Q: What does r2SCAN+U give for MgFeGa4O8 (#8)?
A: The C11 is 320 GPa, the C12 is 137 GPa, the C13 is 120 GPa, the C22 is 319 GPa, the C23 is 115 GPa and the C33 is 315 GPa.